Task: estimate the r2SCAN+SOC result for a neutral Si monovacancy (site 2 of 2) in MoSi3C4 in Pmm2 (32-atom supercell).
Answer: density of electronic states g(E) within roughly 0.4 eV on either side of the Fermi level 0.358 states/eV per atom

Task: estimate the PBEsol+D3 result for a neutral Mg monovacancy in MgSe2 in R-3m (supercell size: 24 atoms, chemical potential limit: Se-rich) (remark: doubtful: it includes the strain energy of another functional's geometry).
Answer: E_f 1.4 eV

Q: What does MACE-MPA-0 (machine-learned potential) give for HfTiGe in I4/mmm (remark: without LO-TO splitting)?
A: The ω_max(Γ) is 292 cm^-1.

Task: estimate the HSE06 result for the (100) surface plane of NbWMo2 in Immm (slab thickness = 6.3 Å) (remark: doubtful: it includes the strain energy of another functional's geometry).
Answer: E_surf 3.8 J/m2

Q: What does r2SCAN give for Bi2YInO6 in Pc?
A: The average nearest-neighbor distance around In (CN = 6) is 2.202 Å and the average nearest-neighbor distance around Y (CN = 6) is 2.275 Å.

Q: What does r2SCAN give for GaAlB2P4 in Cm?
A: The volume per atom is 16 Å³/atom.

Task: estimate the r2SCAN result for the (010) surface plane of NiSnSb in Pmn2_1 (slab thickness = 10.9 Å) (remark: doubtful).
Answer: density of electronic states g(E) within roughly 0.2 eV on either side of the Fermi level 0.549 states/eV per atom

Q: What does HSE06 give for YGaCu2O4 in Imm2?
A: The calculated E_gap is 2.6 eV.

Task: estimate the LDA result for Fe2Co3Ge in P-3m1.
Answer: maximum local spin moment 2.634 Bohr magnetons

Task: estimate the PBEsol result for the (100) surface plane of Y2Rh2Zn in C2/c (slab thickness = 14.3 Å).
Answer: density of electronic states g(E) within roughly 0.2 eV on either side of the Fermi level 0.569 states/eV per atom

Q: What does HSE06 give for the (100) surface plane of calcium tungstate in I4_1/amd (slab thickness = 3.7 Å)?
A: The ionization potential (IP) is 8.5 eV.

Q: What does PBEsol give for a Ga atom occupying a Zn lattice site in Rh2NiZn4 in I4/mmm (sublattice concentration 1/16)?
A: The density of electronic states g(E) within roughly 0.4 eV on either side of the Fermi level is 0.262 states/eV per atom.

Task: estimate the HSE06 result for the (100) surface plane of Rb2VCl3F in Immm (slab thickness = 10.5 Å) (remark: not the ground state).
Answer: calculated E_gap 2.7 eV

Q: What does vdW-DF3-opt2 give for the (110) surface of InAlBP3 in Pmn21 (10.5 Å film) (remark: doubtful: it includes the strain energy of another functional's geometry)?
A: The E_surf is 1.0 J/m2.

Task: estimate the r2SCAN result for Fe2Co3Pt5 in P4/mmm.
Answer: density of electronic states g(E) within roughly 0.4 eV on either side of the Fermi level 0.705 states/eV per atom, spin polarization near the Fermi level -57.51 % and maximum local spin moment 3.187 Bohr magnetons

Q: What does BEEF-vdW give for neutral Ba on the Pr site in Ba2PrSbO6 in R-3 (relative to the pure elements, supercell of 40 atoms) (remark: doubtful: it includes the strain energy of another functional's geometry)?
A: The E_f is 2.9 eV.

Q: What does HSE12s give for an Ir atom occupying a Pt lattice site (10-fold site) in MoPt2Si3 in Pmc2_1 (sublattice concentration 1/8)?
A: The density of electronic states g(E) within roughly 0.4 eV on either side of the Fermi level is 0.145 states/eV per atom.

Q: What does r2SCAN+D3(BJ) give for a Cd atom occupying an Ag lattice site in Ca2Pd2Ag in C2/m (sublattice concentration 1/6)?
A: The substitution energy is -0.4 eV.

Task: estimate the MACE-MPA-0 (machine-learned potential) result for a neutral Si monovacancy (next to 2 Si and 2 Sn) in Sn3Si5 in P-4m2 (supercell size: 32 atoms, chemical potential limit: Sn-rich) (remark: doubtful).
Answer: E_f 1.8 eV

Task: estimate the SG4 result for the (110) surface plane of PtNi2CuAl4 in P4mm (slab thickness = 10.3 Å).
Answer: density of electronic states g(E) within roughly 0.2 eV on either side of the Fermi level 0.376 states/eV per atom

Q: What does HSE06 give for neutral W on the Rh site (next to 10 Rh and 2 W) in WRh5 in P-62m (36-atom supercell)?
A: The density of electronic states g(E) within roughly 0.4 eV on either side of the Fermi level is 0.711 states/eV per atom.

Q: What does r2SCAN+D3(BJ) give for a neutral Te monovacancy in Hf2Se3Te in Pm (24-atom supercell)?
A: The avg. 1NN radial relaxation around the defect (+ outward, − inward) is 0.336 Å and the maximum host-atom displacement is 0.356 Å.

Task: estimate the HISS result for the (001) surface plane of InGaS2 in C2/c (slab thickness = 11.9 Å).
Answer: calculated E_gap 2.0 eV

Q: What does HISS give for MgNi in P6_3/mmc?
A: The density of electronic states g(E) within roughly 0.4 eV on either side of the Fermi level is 0.411 states/eV per atom.

Task: estimate the TASK result for a Si atom occupying an As lattice site (site 2 of 4) in Al5As4Sb in Cm (sublattice concentration 1/20).
Answer: calculated largest eigenvalue gap in the neighborhood of the Fermi level 1.854 eV and calculated energy gap between occupied and unoccupied states 0.000 eV

Task: estimate the r2SCAN+D3(BJ) result for a Ge atom occupying an In lattice site (site 1 of 2) in In3Te4 in R-3m (sublattice concentration 1/12).
Answer: density of electronic states g(E) within roughly 0.4 eV on either side of the Fermi level 0.217 states/eV per atom

Q: What does HSE06 give for a neutral Rh monovacancy in Mg2ZrRh in C2/m (32-atom supercell)?
A: The density of electronic states g(E) within roughly 0.4 eV on either side of the Fermi level is 0.454 states/eV per atom.

Q: What does PBEsol give for P substituting for Te (next to 4 Ag and 2 Bi) in Ag3BiTe4 in C2/m (1 in 12)?
A: The density of electronic states g(E) within roughly 0.4 eV on either side of the Fermi level is 0.456 states/eV per atom.

Task: estimate the DD-r2SCANH result for a Sb atom occupying an In lattice site (site 1 of 2) in monoclinic indium vanadate in C2/m (sublattice concentration 1/4).
Answer: calculated largest eigenvalue gap in the neighborhood of the Fermi level 4.304 eV and calculated energy gap between occupied and unoccupied states 4.304 eV

Q: What does r2SCAN give for a neutral Ge monovacancy (site 3 of 12) in Sn3Ge12Si in Pm (relative to the pure elements, supercell of 32 atoms)?
A: The E_f is 1.8 eV.

Q: What does PBEsol give for CaV2O6 in C2/c?
A: The calculated largest eigenvalue gap in the neighborhood of the Fermi level is 3.147 eV and the calculated energy gap between occupied and unoccupied states is 3.147 eV.

Q: What does r2SCAN+rVV10 give for a Na atom occupying a Sr lattice site in SrAg2S2 in Fddd (sublattice concentration 1/6)?
A: The substitution energy is 3.6 eV.